Computed values

With rev-vdW-DF2, we obtain for N/Ti-terminated TiN(100) with adsorbed TiI₄ (remark: this method missed its lab check; an adsorbed state has a lower form, perhaps behind a barrier) a binding energy to the surface (negative if bound) of -1.92 eV and a formation energy relative to Ti(s), HI(g) and H₂(g) of -6.41 eV.

With r2SCAN+rVV10, we obtain for the reaction SiH2(NEt2)2 → SiH(NEt2)2* + H* (SiH2(NEt2)2 = bis(diethylamino)silane) at a full inhibitor layer of butanethiol (bound by BuSH → C4H9S* + ½ H2; 5.9 per nm²) on clean molybdenum (110) surface (slab cell with a surface area of 1.54 nm²) (remark: not checked against measurements; a surface atom is drawn up, over an unknown barrier; from a constrained structure, not a true saddle) an E_TS relative to the separated reactants of 5.98 eV and an energy barrier with respect to the adsorbed state of 6.50 eV.

With rev-vdW-DF2, we obtain for an ordered monolayer of the thiol C12H23F3S (R-SH → RS* + ½ H2, R = 12,12,12-trifluorododecyl) on bare Co(0001) substrate (3.17 molecules/nm², 1 per cell) a n(gauche) for the tail bonds of 0 per cell, an average number of bonds anchoring the adsorbate to the surface of 3 per molecule and a mean bond length between adsorbate S and surface Co of 2.30 angstrom.

With rev-vdW-DF2, we obtain for BCl₃ on an otherwise clean Ir(111) surface (coverage 0.98 per nm², reacted: split into BCl2 (on Ir) and Cl (on Ir), 1 B-Cl bond opened) (remark: the same calculation in r2SCAN+rVV10 missed its lab check; other products may be lower) a reactive adsorption energy relative to the gas-phase molecule (negative = exothermic) of -1.38 eV.

With rev-vdW-DF2 on r2SCAN+rVV10 geometries, we obtain for one Mo atom on suspended single-layer h-BN with a 21.8° tilt GB made of 5-7 rings, N-N bonded (remark: not checked against measurements; the highest hop lies on one face, not in the crossing) a cross-layer diffusion barrier from the global-minimum site of 2.50 eV.

With PBEsol + Landauer transport, we obtain for the Σ13 (510)[001] symmetric tilt grain boundary in fluorite CoSi2 (remark: the same calculation in r2SCAN missed its lab check on pure metals' clean boundaries; its magnetic state is unsure) a specific resistance, ↑ spin channel only of 2.94 fΩ m² and a specific resistance for spin-down electrons of 2.94 fΩ m².

With r2SCAN+rVV10, we obtain for an N atom (bonded to 2 C and Zr, and to Ru of the surface; one of 2 alike) of intact adsorbed Zr(NMe2)4 on clean RuAl(110) (surface coverage 1.00 nm⁻²) a N–C bond length of 1.47 angstrom, a N–Zr bond length of 2.18 angstrom, a bond length between adsorbate N and surface Ru of 2.21 angstrom and a vertical distance above the highest heavy atom of the adsorbate-free surface of 2.4 angstrom.

With B2GP-PLYP-D3(BJ)//ωB97X-D3(BJ), we obtain for dissociative electron capture by gaseous MoBr₂(CO)₄ to give MoBr(CO)₄⁻ and atomic bromine (remark: not checked against measurements) a thermochemical threshold E_th(0 K) of -1.28 eV.

Calculations on the gas-phase dissociative ionization e⁻ + HfCp(NMe2)2 → Hf(NMe2)2 + Cp⁺ + 2 e⁻ with ωB97M-V//ωB97X-D3(BJ) (remark: not checked against measurements) yield a thermochemical threshold E_th(0 K) of 12.48 eV.

Calculations on an O atom (bonded to 2 In, 1 Ga and 1 Zn; 3.90 Å from the defect) at an O vacancy (charge +2; the missing O was bonded to 2 Ga and 1 Zn; nearest metals Ga at 1.8 Å, Zn at 2.0 Å, Ga at 2.1 Å, Ga at 3.3 Å and Ga at 3.7 Å) in low-density non-crystalline InGaZnO₄ (mass density 5.53 g/cm³) with DFT (r2SCAN) (remark: such values missed their lab check; a learned potential made the glass) yield a ¹⁷O C_Q of 2.02 MHz and an asymmetry parameter of the nuclear quadrupole interaction of 0.54.

With PBE0-D3(BJ), we obtain for gaseous CH2ICHO a d(C-O) of 1.20 angstrom, a shortest C-H distance of 1.090 angstrom, a r_max(C–H) of 1.11 angstrom, a C-C distance of 1.50 Å and a d(C-I) of 2.14 angstrom.

Calculations on the gas-phase reaction Ru(chd)(CO)2 + SiH3NHSiH3 → RuH(N(SiH3)2)(chd)(CO)2 (second reactant: a molecular model of an imide bridge; surface modeled: silicon nitride; chd: 1,3-cyclohexadiene) with PW6B95-D3(BJ)//ωB97X-D3(BJ) (remark: not checked against measurements; the new group bends back onto the metal, which a surface may not allow; a species has a lower, rearranged form) yield a ΔH_rxn at 298 K of -14.1 kJ/mol.

Calculations on acetylacetone (enol) adsorbed on bare θ-TaN(0001), ending in Ta (intact molecule, surface coverage 1.12 nm^-2) with r2SCAN+rVV10 (remark: this method missed its lab check; the surface is metastable, as it has a lower form) yield a ΔE_ads (negative means binding) of -4.26 eV.

With RPBE, we obtain for diffusion of carbon along the Σ3 (111)[11̄0] symmetrical tilt grain boundary in body-centered cubic niobium (remark: the same calculation in r2SCAN missed its lab check; a lower structure of the clean boundary exists) a ΔE for moving the solute from its most stable bulk Nb site to the segregation site (negative = downhill) of -0.49 eV.

Calculations on a pair made of substitutional zinc and the fluorine interstitial (Zn_Si–Fᵢ) in c-silicon (charge 0, spin 1/2, about Cs symmetry, nucleus: Si with 1 Zn at 2.32 Å and 3 Si at 2.32 to 2.35 Å, 4.12 Å from the atom with the most spin, mean of 2 alike) with hybrid DFT (HSE06) yield a N↑ − N↓ in the atom's Voronoi cell of 0.046 electrons, a s-projected spin magnetization within the atom's PAW sphere of 0.002 electrons, a l = 1 component of the spin population in the atom's PAW sphere of 0.018 electrons and a d contribution to the site's PAW-sphere spin magnetisation of 0.002 electrons.

With HSE06-D3(BJ)//r2SCAN+rVV10, we obtain for the reaction Ru(EtCp)2 → C14H17Ru* + H* (by C-H scission, and then H2O leaves to the gas; Ru(EtCp)2 = bis(ethylcyclopentadienyl)ruthenium) at a full inhibitor layer of (dimethylamino)trimethylsilane (bound by SiMe3(NMe2) + H* → SiC3H9* + C2H7N; 2.8 per nm²) on Cu native-oxide surrogate, Cu₂O(100) with 5.6 bridging OH per square nanometer (slab cell with a surface area of 1.43 nm²) (remark: not checked against measurements; a surface atom is drawn up, over an unknown barrier) an adsorbed-product state energy with respect to the isolated reactants of 1.77 eV and an E(separated products) − E(separated reactants) of 3.18 eV.

With scalar-relativistic r2SCAN, we obtain for an isolated Sn⁰–Re⁰ atom pair (energies in the center-of-mass system, collision at zero impact parameter, lowest state found) (remark: not checked against measurements) a turning-point distance for a collision energy of 300 eV of 0.990 angstrom, a turning-point distance for a collision energy of 1000 eV of 0.744 angstrom and a turning-point distance for a collision energy of 3000 eV of 0.549 angstrom.

With hybrid DFT (HSE06), we obtain for interstitial C in β-Si3N4 [P63/m] (charge 0, spin 1, about Cs symmetry, nucleus: N with 3 Si at 1.72 to 1.74 Å, 4.03 Å from the atom with the most spin, mean of 2 alike) a l = 1 component of the spin population in the atom's PAW sphere of 0.009 electrons.

Calculations on the removal of one surface atom as CuCl(g) on clean Cu(100) surface after uptake of 3.9 Cl atoms/nm² (A = 1.01 nm² per surface cell) with rev-vdW-DF2//r2SCAN+rVV10 (remark: not checked against measurements; an upper bound) yield an energy cost of removal at the easiest site found, with any ligands abstracted from the surface of 3.85 eV.

With harmonic transition-state theory on r2SCAN+rVV10//rev-vdW-DF2, we obtain for the Ru(0001) surface reaction cyclo[CH(O)CH₂CH₂CHCHCH₂CH₂CH]* → 1,5-cyclooctadiene* + O* (cod: 1,5-cyclooctadiene) (remark: the same calculation in rev-vdW-DF2 missed its lab check on barriers) a log10(k_f/s⁻¹) at 200 °C of 4.1, a log10(k_f/s⁻¹) at 300 °C of 5.7, a log10(k_f/s⁻¹) at 400 °C of 6.9 and a log10 of the reverse rate coefficient in s⁻¹ per surface site at 300 °C, for unit coverages of the reacting species of -4.8.

Calculations on the gas-phase ion-pair formation e⁻ + IrOF2 → IrF2⁺ + O⁻ + e⁻ with CCSD(T)//ωB97X-D3(BJ) (remark: not checked against measurements; some of this molecule's thresholds have a large triples correction) yield a thermochemical threshold E_th(0 K) of 13.37 eV.

With RPBE//r2SCAN+rVV10, we obtain for the reaction Al(acac)* + F* + Hacac(g) → Al(acac)2* + HF(g) at a top Al atom (originally bonded to 5 F) on α-AlF3(11-20) (1.39 nm² cell) (remark: not checked against measurements; a state may be metastable) a ΔE of ligand uptake of 0.87 eV.

With CCSD(T)//ωB97X-D3(BJ), we obtain for the gas-phase dissociation Ir(OMe) → Ir + OCH3 (remark: not checked against measurements) a BDE at 0 K of 2.90 eV.

With r2SCAN on rescaled PBEsol geometries, we obtain for a free-standing (110) nanofilm (thickness 0.8 nm) of cubic CoAl (cobalt aluminide) [Pm3̄m] (4 atomic layers thick, top surface covered by an ordered fluorine overlayer at 8.9 atoms nm⁻², T = 300 K, current ∥ [11̄0]) (remark: not checked against measurements) a ballistic conductance per width G/W at -0.2 eV relative to the Fermi level of 5.38 G₀/nm, a ballistic conductance per width G/W at -0.1 eV relative to the Fermi level of 5.46 G₀/nm, a ballistic conductance per width G/W at +0.1 eV relative to the Fermi level of 3.87 G₀/nm and a ballistic conductance per width G/W at +0.2 eV relative to the Fermi level of 3.14 G₀/nm.